Q: What does r²SCAN give for cubic Hg3Au in Pm-3n?
A: The formation energy per atom is 0.10 eV/atom.

Q: What does HSE06@PBE give for tetragonal yttrium orthotantalate in P-4m2?
A: The calculated band gap is 4.37 eV.
When YTaO4 (phase not stated) is measured, the optical gap is 5.0 eV (luminescence excitation spectrum).

Task: estimate the GLLB-SC result for rutile SnO2 in P42/mnm (at 8 GPa).
Answer: reciprocal of the direction-averaged inverse hole effective mass 1.701 m_0

Q: What does GFN1-xTB (tight binding) give for In4NP2As in R3m?
A: The V/N is 24.4 Å3/atom.

Q: What does PBEsol give for SnSiC2 in P3m1 (on the lattice of PbSiC2)?
A: The reciprocal of the direction-averaged inverse hole effective mass is 0.408 m_0, the G_Hill is 108.0 GPa, the aggregate Young's modulus Y (VRH) is 250.4 GPa, the single-crystal elastic constant C11 is 279.5 GPa and the single-crystal elastic constant C12 is 58.32 GPa.

Q: What does revTPSS give for tetragonal NiCo2Fe in P4/mmm?
A: The electronic density of states near the Fermi level (within about 0.2 eV) is 0.811 states/eV per atom, the average Fermi velocity is 3.434 10⁵ m/s, the degree of spin polarisation around E_F is -62.61 % and the largest atomic spin magnetic moment is 2.649 μB.

Q: What does PBEsol give for orthorhombic zirconium monosilicide in Pnma (at the lattice parameters of TiSi)?
A: The electronic density of states near the Fermi level (within about 0.2 eV) is 0.219 states/eV per atom.

Task: estimate the PBE result for AuNi3Sn4 in C2/m.
Answer: V/N 18.9 Å3/atom